[vdW-DF-cx] TaMoAuAl5 in Pmm2, +1% biaxial strain in the (100) plane: DOS near EF (about ±0.2 eV) = 0.299 states/eV per atom